Computed values

Within LAK, LiFeF4 (I-4) is found to have a magnetic moment of 0.8 Bohr magnetons per atom.

Ba3SrAg4S6 (Cm) was studied in DFT (PBEsol), where its isotropic aggregate VS equals 2.076 km/s and its θD from elastic constants equals 239.7 K.

Within DFT (PBEsol), tetragonal NiPt2Ta (I-4m2) is found to have an incompressibility of 277 GPa.

Pd3B (P6322) was studied in LDA (VWN), where its density of states N(E) averaged over approximately EF ± 0.2 eV equals 0.350 states/eV per atom.

zincblende aluminium arsenide (F-43m) (-1% biaxial strain in the (111) plane) was studied in DFT (PBEsol), where its calculated Eg^dir equals 1.951 eV. Measurements on unstrained AlAs (F-43m) find a smallest direct gap of 3.1 eV (0 K, at zone centre).

Within HSE06 hybrid DFT, tetragonal HfSiTi (P4/nmm) is found to have a density of states N(E) averaged over approximately EF ± 0.2 eV of 0.642 states/eV per atom.

hexagonal AuCu4Zr (P6/mmm) was studied in r²SCAN+SOC, where its average volume per atom equals 14 Å³ per atom.

YFe2Zn (R3m) was studied in r2SCAN meta-GGA, where its magnetic moment equals 1.0 Bohr magnetons per atom.